Simulation summary

compound & symmetry & case & theory & remark & result \\
\hline
diamond cubic Si & Fd-3m & In on Si's site next to interstitial O, net spin 1 μB at charge 0 and 0 μB at charge -1 & DD-r2SCAN & the pair isn't bound at some charges; one vibration describes it poorly; from an extrapolated curve; such values missed their lab check & S (q = 0, from the q = -1 geometry) 11 \\
h-BN & - & Al substitutional on B ($\mathrm{Al_{B}}$), overall spin moment 0 μB when the defect charge is 0, 1 μB when it is -1 & hybrid DFT (HSE06) & one charge is never the lowest (negative U); one vibration describes it poorly; such values missed their lab check & S (q = 0, from the q = -1 geometry) 69; accepting-mode phonon energy ħΩ for charge state 0, along the 0/-1 configuration coordinate 26 meV; accepting-mode phonon energy ħΩ for charge state -1, along the 0/-1 configuration coordinate 24 meV; emission bandwidth at 0 K for hole capture by a center of charge -1 0.54 eV \\
quartz (SiO$_2$) & P3$_2$21 & complex of a S substitutional on O and a Sn substitutional on Si ($\mathrm{S_{O}}$–$\mathrm{Sn_{Si}}$), spin-polarized, total moment 0 μB at charge state +2 and 1 μB at charge state +1, not the lowest-energy structure but a metastable one at charge state +2 & hybrid DFT (HSE06) & it has rearranged away from the named sites; one charge is never the lowest (negative U); one vibration describes it poorly; from an extrapolated curve; such values missed their lab check & S (q = +2, from the q = +1 geometry) 70 \\
MgO & - & B substitutional on Mg ($\mathrm{B_{Mg}}$), overall spin moment 1 μB when the defect charge is 0, 0 μB when it is -1 & hybrid DFT (HSE06) & one vibration describes it poorly; from an extrapolated curve; such values missed their lab check & S (q = -1, from the q = 0 geometry) 30 \\
bixbyite In$_2$O$_3$ & - & complex of a Mg substitutional on In and an In-site vacancy ($\mathrm{Mg_{In}}$–$\mathrm{V_{In}}$), on In bonded to 6 O at 2.18 Å on average and In bonded to 6 O at 2.19 Å on average, magnetization 0 μB per cell at charge -2 and 1 μB per cell at charge -3, not the lowest-energy form at charge -2 & DFT (r2SCAN) & one charge is never the lowest (negative U); a lower electronic state was found; the pair isn't bound at some charges; one vibration describes it poorly; such values missed their lab check & S (q = -2, from the q = -3 geometry) 20; accepting-mode phonon energy ħΩ for charge state -2, along the -2/-3 configuration coordinate 50 meV; accepting-mode phonon energy ħΩ for charge state -3, along the -2/-3 configuration coordinate 32 meV \\
sphalerite (ZnS) & - & N substitutional on S ($\mathrm{N_{S}}$), overall spin moment 1 μB when the defect charge is 0, 0 μB when it is -1 & DD-r2SCAN & one vibration describes it poorly; from an extrapolated curve; such values missed their lab check & S (q = 0, from the q = -1 geometry) 51 \\
m-HfO$_2$ & - & complex of a Ca substitutional on Hf and an O-site vacancy ($\mathrm{Ca_{Hf}}$–$\mathrm{V_{O}}$), at the O site with 3 Hf neighbors (average distance 2.08 Å), spin moment 0 μB in the +2 charge state and 1 μB in the +1 charge state, with the +1 charge state in a metastable structure & DFT (r2SCAN) & one charge is never the lowest (negative U); one vibration describes it poorly; from an extrapolated curve; such values missed their lab check & S (q = +2, from the q = +1 geometry) 55 \\
CdTe & - & Sb substitutional on Cd ($\mathrm{Sb_{Cd}}$), overall spin moment 0 μB when the defect charge is +1, 1 μB when it is 0 & HISS & one vibration describes it poorly; such values missed their lab check & S (q = +1, from the q = 0 geometry) 82; accepting-mode phonon energy ħΩ for charge state +1, along the +1/0 configuration coordinate 10 meV; accepting-mode phonon energy ħΩ for charge state 0, along the +1/0 configuration coordinate 7 meV; emission bandwidth at 0 K for hole capture by a center of charge 0 0.16 eV \\
monoclinic ZrO$_2$ & P2$_1$/c & Ni substitutional on Zr ($\mathrm{Ni_{Zr}}$), overall spin moment 2 μB when the defect charge is -2, 1 μB when it is -3 & hybrid DFT (HSE06) & one vibration describes it poorly; such values missed their lab check & S (q = -2, from the q = -3 geometry) 54; accepting-mode phonon energy ħΩ for charge state -2, along the -2/-3 configuration coordinate 24 meV; accepting-mode phonon energy ħΩ for charge state -3, along the -2/-3 configuration coordinate 18 meV \\
HfZrO4 & Pc & interstitial N, net spin 0 μB at charge +3 and 1 μB at charge +2, in a metastable form at charge +2 & DFT (r2SCAN) & one vibration describes it poorly; such values missed their lab check & S (q = +3, from the q = +2 geometry) 28; accepting-mode phonon energy ħΩ for charge state +3, along the +3/+2 configuration coordinate 46 meV; accepting-mode phonon energy ħΩ for charge state +2, along the +3/+2 configuration coordinate 36 meV \\
β-Ga$_2$O$_3$ & - & S substitutional on O ($\mathrm{S_{O}}$), at the O site with 3 Ga neighbors (average distance 1.91 Å), spin moment 0 μB in the +4 charge state and 1 μB in the +3 charge state, with the +4 charge state in a metastable structure & hybrid DFT (HSE06) & it has rearranged away from the named sites; the same atoms are lower as another defect; a lower electronic state was found; one charge is never the lowest (negative U); one vibration describes it poorly; from an extrapolated curve; such values missed their lab check & S (q = +3, from the q = +4 geometry) 81 \\
GaN & - & complex of a Ca substitutional on Ga and a P substitutional on N ($\mathrm{Ca_{Ga}}$–$\mathrm{P_{N}}$), spin-polarized, total moment 0 μB at charge state +1 and 1 μB at charge state 0, not the lowest-energy structure but a metastable one at charge state +1 & DFT (r2SCAN) & it has rearranged away from the named sites; one vibration describes it poorly; from an extrapolated curve; such values missed their lab check & S (q = +1, from the q = 0 geometry) 25; S (q = 0, from the q = +1 geometry) 110 \\